* α-Al2O3 in R-3c, Tc on Al's site, charge -1, spin 1/2, about C3 symmetry, nucleus: Al with 6 O at 1.87 to 1.98 Å, 2.65 Å from the atom with the most spin: PBEsol on HSE06 geometries (remark: the isotropic part lacks core polarization) isotropic component of the aluminum-27 hyperfine interaction -2.66 MHz, ²⁷Al dipolar hyperfine coupling b (A_∥ = a_iso + 2b) 1.23 MHz
* AlN, Ti(Al)-Zr(Al) complex, charge -1, spin 1/2, about Cs symmetry, nucleus: Al with 4 N at 1.84 to 1.90 Å, 3.27 Å from the atom with the most spin, mean of 2 alike: PBEsol on HSE06 geometries (remark: the ground state is unsure; the isotropic part lacks core polarization) isotropic component of the aluminum-27 hyperfine interaction 14.9 MHz, ²⁷Al dipolar hyperfine coupling b (A_∥ = a_iso + 2b) 0.92 MHz